compound; space group; case; theory; remark; result
MgCdSTe; No. 119; at a pressure of 2 GPa; v2-sregTM; doubtful: the average over energy may be far from the value at the Fermi level itself, and can even change the other way; near-Fermi-level density of states (DOS, window half-width ≈ 0.2 eV) 0.058 states/eV per atom
Co-Pt compound Co3Pt2; No. 164; using the Co3Ni2 cell parameters; PBEsol; -; "near-Fermi-level density of states (DOS, window half-width ≈ 0.2 eV) 0.926 states/eV per atom; electron spin polarization in an energy window around EF -4.17 %; maximum atom-resolved spin moment 1.597 Bohr magnetons; orbital moment of the most magnetic element 0.054 Bohr magnetons"
Ta-Rh-Au compound TaRhAu; No. 107; -; TPSS; -; "near-Fermi-level density of states (DOS, window half-width ≈ 0.2 eV) 0.590 states/eV per atom; mean magnitude of the group velocity on the Fermi surface 3.556 10⁵ m/s"
Zn3CuS4; P-43m; +3% uniaxial strain along [111]; r2SCAN; -; "near-Fermi-level density of states (DOS, window half-width ≈ 0.2 eV) 0.619 states/eV per atom; elastic strain energy 5.171 meV atom⁻¹; σ (uniaxial, tension positive) 3.013 GPa"
BaY2N2; I4/mmm; on the lattice of BaY2O2; PBEsol; -; near-Fermi-level density of states (DOS, window half-width ≈ 0.2 eV) 1.005 states/eV per atom
fcc Ti; -; -; rMS-RPBEl; -; "near-Fermi-level density of states (DOS, window half-width ≈ 0.2 eV) 1.641 states/eV per atom; mean magnitude of the group velocity on the Fermi surface 3.348 10⁵ m/s"
bismuth sulfide Bi3S4; No. 166; -1.6% equibiaxial strain in (0001); LDA; -; "near-Fermi-level density of states (DOS, window half-width ≈ 0.2 eV) 0.409 states/eV per atom; average in-plane stress (σxx + σyy)/2 (tensile > 0) -1.194 GPa"
tantalum nickel boride TaNi2B4; No. 71; at a pressure of 4.5 GPa; PBEsol; -; near-Fermi-level density of states (DOS, window half-width ≈ 0.2 eV) 0.386 states/eV per atom
PtNiAl2; P4/mmm; -; HSE06; -; "near-Fermi-level density of states (DOS, window half-width ≈ 0.2 eV) 0.282 states/eV per atom; mean magnitude of the group velocity on the Fermi surface 9.968 10⁵ m/s; structural energy difference relative to the Fm-3m form 34.84 meV atom⁻¹"
Ni-Cu-Al compound Ni3Cu2Al; No. 12; -; PBEsol; -; near-Fermi-level density of states (DOS, window half-width ≈ 0.2 eV) 0.462 states/eV per atom
RhCs2Cl2Br4; No. 139; -; BLYP; -; "near-Fermi-level density of states (DOS, window half-width ≈ 0.2 eV) 1.057 states/eV per atom; electron spin polarization in an energy window around EF -46.26 %; maximum atom-resolved spin moment 0.385 Bohr magnetons"
InTe; Fm-3m; -; rSCAN; -; "near-Fermi-level density of states (DOS, window half-width ≈ 0.2 eV) 0.478 states/eV per atom; mean magnitude of the group velocity on the Fermi surface 9.539 10⁵ m/s"
indium gallium phosphide In3Ga2P5; No. 123; -; SCAN+rVV10; doubtful; near-Fermi-level density of states (DOS, window half-width ≈ 0.2 eV) 0.317 states/eV per atom
strontium hafnium nickel oxide Sr2HfNiO6; No. 123; -0.75% equibiaxial strain in (110); LDA; doubtful: the average over energy may be far from the value at the Fermi level itself, and can even change the other way; near-Fermi-level density of states (DOS, window half-width ≈ 0.2 eV) 1.017 states/eV per atom
Tl2AsBi; No. 122; -; PBEsol; -; near-Fermi-level density of states (DOS, window half-width ≈ 0.2 eV) 0.161 states/eV per atom
yttrium scandium selenide YScSe; No. 129; -; PBEsol; -; near-Fermi-level density of states (DOS, window half-width ≈ 0.2 eV) 0.797 states/eV per atom
hafnium gold mercury carbide Hf4AuHgC2; No. 187; -; LDA; -; near-Fermi-level density of states (DOS, window half-width ≈ 0.2 eV) 0.528 states/eV per atom
Ta-W-Co compound Ta5WCo4; No. 123; at a pressure of 3 GPa; PBEsol; -; near-Fermi-level density of states (DOS, window half-width ≈ 0.2 eV) 1.053 states/eV per atom
TiTa2Si2C5; No. 156; at a pressure of 15 GPa; OFR2; -; near-Fermi-level density of states (DOS, window half-width ≈ 0.2 eV) 0.361 states/eV per atom
TbPtC2; Amm2; -1% uniaxial strain along [100]; PBEsol; doubtful; near-Fermi-level density of states (DOS, window half-width ≈ 0.2 eV) 1.889 states/eV per atom
Fe2CrCSn; No. 123; +2% equibiaxial strain in (001); HSE06; -; "near-Fermi-level density of states (DOS, window half-width ≈ 0.2 eV) 0.251 states/eV per atom; electron spin polarization in an energy window around EF 8.09 %; maximum atom-resolved spin moment 2.416 Bohr magnetons"
niobium copper telluride NbCuTe2; No. 11; -; OFR2; -; near-Fermi-level density of states (DOS, window half-width ≈ 0.2 eV) 0.336 states/eV per atom
Ta-Cr-Fe compound Ta2Cr3Fe; No. 166; -; LAK; -; "near-Fermi-level density of states (DOS, window half-width ≈ 0.2 eV) 0.588 states/eV per atom; electron spin polarization in an energy window around EF 20.43 %; maximum atom-resolved spin moment 2.652 Bohr magnetons"
Pt-Au compound Pt2Au; No. 227; using the Pt2Cu cell parameters; r2SCAN; -; near-Fermi-level density of states (DOS, window half-width ≈ 0.2 eV) 0.480 states/eV per atom